Computed values

1. InGaZnO4 in the amorphous state, reaction Zn-O + H2 → Zn-H + H-O of one molecule with one Zn-O bond, one reaction site selected for a low transition state, bond length 2.05 Å, 4 O on the attacked Zn, 2 Ga and 2 Zn on the leaving O, angles to that bond at O of 99°, 113° and 126°: r2SCAN+rVV10 (remark: a learned potential made the glass) zero-point correction to the energy of the molecule beside the bond before it reacts (relative to the free gas and the empty glass) 0.11 eV